First-principles data

We ran r2SCAN+U+rVV10 on Ag2MnCl4 (Fd-3m, No. 227) and found that its magnetic moment is 0.00 Bohr magnetons per atom.

When MnCl3 (R-3c, No. 167) is calculated with r2SCAN+rVV10, the maximum local magnetic moment is 4.00 μB, the saturation magnetic polarisation Js is 0.55 T and the energetic preference for ferromagnetism over the lowest-lying alternative ordering is 31 meV per magnetic atom.

We ran r2SCAN meta-GGA on CaNi2Zn3 (P6/mmm, No. 191) (NM calculation) and found that its formation energy is -0.31 eV per atom.

We ran r2SCAN meta-GGA on HgCdP4N8 (P-4, No. 81) and found that its formation energy is -0.35 eV per atom.

We ran r2SCAN meta-GGA on Zr6FeSn2 (P-62m, No. 189) and found that its maximum local magnetic moment is 1.82 μB, its saturation magnetic polarisation Js is 0.00 T, its magnitude of the spin polarisation of the Fermi-level density of states is 0.0 % and its energetic preference for ferromagnetism over the lowest-lying alternative ordering is -6 meV per magnetic atom.

We ran r2SCAN meta-GGA on ThHfO4 (C2/c, No. 15) and found that its magnetic moment is 0.00 Bohr magnetons per atom.

We ran r2SCAN meta-GGA on YAuZn (Imm2, No. 44) and found that its calculated density is 9.47 g/cm³, its E_compound − E_competing phases is 21 meV atom⁻¹, its crystal binding energy relative to isolated atoms is 3.73 eV per atom and its density of states at the Fermi level is 0.70 per eV per atom.

We ran r2SCAN+U on Fe2AsF3 (P-1) and found that its V/N is 17.8 Å³/atom.

We ran r2SCAN+rVV10 on K2NiHgH6 (Fm-3m) and found that its computed minimum direct energy gap is 1.48 eV.

We ran r2SCAN+rVV10 on Zn3SiSb2Te2 (P-4m2, No. 115) and found that its E_compound − E_competing phases is 43 meV atom⁻¹.

We ran r2SCAN meta-GGA on CoIrGe2 (P21/m) and found that its formation energy is -0.21 eV per atom.

When Ge3As4O12 (P-43m, No. 215) is calculated with DFT (PBE), the formation energy is -1.29 eV per atom.

We ran r2SCAN meta-GGA on Mg2Tl (Cmcm) and found that its formation energy is -0.05 eV per atom.

We ran r2SCAN meta-GGA on KBaTaS4 (I-4, No. 82) and found that its calculated density is 3.72 g/cm³, its E_compound − E_competing phases is 121 meV atom⁻¹ and its crystal binding energy relative to isolated atoms is 4.84 eV per atom.

We ran r2SCAN meta-GGA on ScWC2 (I4_1/amd, No. 141) and found that its magnetic moment is 0.00 Bohr magnetons per atom.

When NaAsF6 (Fm-3m, No. 225) is calculated with G0W0 with the Bethe-Salpeter equation (from r2SCAN), the computed optical gap E_opt from G_0W_0 plus the Bethe-Salpeter equation is 8.18 eV, the lowest direct exciton energy (G0W0+BSE) is 8.18 eV and the computed binding energy of the exciton associated with the optical gap is 3.53 eV.

When LiTaS2 (P-6m2, No. 187) is calculated with r2SCAN meta-GGA, the magnetic moment is 0.00 Bohr magnetons per atom.

When Cs2Cr2OF5 (Fmm2, No. 42) is calculated with r2SCAN+U, the maximum local magnetic moment is 2.88 μB, the saturation magnetic polarisation Js is 0.00 T and the energetic preference for ferromagnetism over the lowest-lying alternative ordering is -81 meV per magnetic atom.

When Y2FeC2 (Pnma) is calculated with r2SCAN meta-GGA, the computed energy gap is 0.00 eV.

When α′-Ca(BH4)2 (I-42d) is calculated with HSE06 hybrid DFT, the computed energy gap is 6.67 eV.

When CaIn2P2 (P6_3/mmc, No. 194) is calculated with HSEsol, the computed minimum direct energy gap is 1.36 eV, the calculated density is 4.58 g/cm³ and the E_compound − E_competing phases is -59 meV atom⁻¹.

We ran r2SCAN meta-GGA on stannite-type Cu2MnSnSe4 and found that its maximum local magnetic moment is 4.26 μB, its saturation magnetic polarisation Js is 0.00 T and its energetic preference for ferromagnetism over the lowest-lying alternative ordering is -13 meV per magnetic atom.

When KMgBr3 (Pnma) is calculated with DFT (PBE), the V/N is 30.1 Å³/atom.

We ran r2SCAN meta-GGA on NaAg(NO2)2 (Cm) and found that its calculated density is 3.47 g/cm³ and its crystal binding energy relative to isolated atoms is 3.65 eV per atom. In the lab, NaAg(NO2)2 (II, Fdd2) shows a density of 3.26 g/cm³ (298 K).